compound  space group  case  method  remark  result
PdAgO$_{2}$ (palladium silver oxide)  C2/m  neutral Pd-site vacancy (4-fold site), 24-site supercell  PBEsol  doubtful: the moment doesn't fit the electron count, so bands are partly filled on this k-mesh  M$_{tot}$ per cell 0.531 μB; largest single-site spin moment (m$_{max}$) 0.075 μB
Zn$_{5}$MgS$_{5}$Se  R3m  P-for-S substitution (site 4 of 5), 1 out of 20  r²SCAN  doubtful: the moment doesn't fit the electron count, so bands are partly filled on this k-mesh  M$_{tot}$ per cell 0.780 μB; largest single-site spin moment (m$_{max}$) 0.344 μB
LaK$_{2}$O$_{6}$I  Fm$\bar{3}$m  N-for-O substitution, dopant: N, 4.17%  PBEsol+SOC  -  M$_{tot}$ per cell 0.998 μB; largest single-site spin moment (m$_{max}$) 0.475 μB; largest single-atom μ$_{orb}$ (magnitude) 0.102 μB
β-strontium orthosilicate  P2$_{1}$/c  Rb-for-Sr substitution (8-fold site), 1 out of 8  BLYP  -  M$_{tot}$ per cell 0.999 μB; largest single-site spin moment (m$_{max}$) 0.175 μB
cadmium tin phosphide chalcopyrite  -  Sc-for-Cd substitution, 1 out of 8  PBEsol  doubtful  M$_{tot}$ per cell 0.356 μB; largest single-site spin moment (m$_{max}$) 0.098 μB
wolframite-type magnesium tungsten oxide  -  Bi-for-W substitution, 1 out of 8  r²SCAN  -  M$_{tot}$ per cell 1 μB; largest single-site spin moment (m$_{max}$) 0.325 μB
RbCsTeSe  P3m1  Sb-for-Te substitution, 1 out of 9  PBEsol  doubtful: the moment doesn't fit the electron count, so bands are partly filled on this k-mesh  M$_{tot}$ per cell 1.166 μB; largest single-site spin moment (m$_{max}$) 0.297 μB
chalcopyrite cadmium silicon arsenide  -  Ir-for-Si substitution, 1 out of 8  HSE06  doubtful  M$_{tot}$ per cell 0.998 μB; largest single-site spin moment (m$_{max}$) 0.407 μB
Ba$_{2}$BiTaO$_{6}$ (barium bismuth tantalum oxide)  R$\bar{3}$  Ir-for-Ta substitution, 1 out of 4  r²SCAN+rVV10  -  M$_{tot}$ per cell 2 μB; largest single-site spin moment (m$_{max}$) 1.018 μB
BaBi$_{2}$F$_{12}$ (barium bismuth fluoride)  P$\bar{1}$  O-for-F substitution (site 4 of 6), 1 out of 24  LDA  -  M$_{tot}$ per cell 1 μB; largest single-site spin moment (m$_{max}$) 0.930 μB
Ruddlesden-Popper ZrBa$_{2}$O$_{4}$  I4/mmm  W-for-Zr substitution, 1 out of 5  LDA  doubtful: the moment doesn't fit the electron count, so bands are partly filled on this k-mesh  M$_{tot}$ per cell 1.776 μB; largest single-site spin moment (m$_{max}$) 1.097 μB
manganese(II) selenide (MnSe)  R$\bar{3}$m  Sb-for-Se substitution (site 1 of 2), 1 out of 12  HSE06  not the ground state  M$_{tot}$ per cell 57.76 μB; largest single-site spin moment (m$_{max}$) 4.555 μB
Nb-W-Mo compound NbWMo$_{6}$  P4/mmm  Mn-for-W substitution, 1 out of 4  PBEsol  doubtful  M$_{tot}$ per cell 1.486 μB
Bi$_{2}$Ge$_{3}$O$_{9}$  P6$_{3}$/m  Be-for-Bi substitution, 1 out of 4  PBEsol  doubtful  M$_{tot}$ per cell 0.464 μB; largest single-site spin moment (m$_{max}$) 0.031 μB
LaNiO$_{3}$ (lanthanum nickel oxide)  R$\bar{3}$c  H-for-O substitution, 1 out of 24  PBEsol  doubtful  M$_{tot}$ per cell 0.000 μB
half-Heusler VRuSb  F-43m  Mn substituting for Ru, 1 in 8  LDA  doubtful: the moment doesn't fit the electron count, so bands are partly filled on this k-mesh  M$_{tot}$ per cell 0.842 μB; largest single-site spin moment (m$_{max}$) 0.989 μB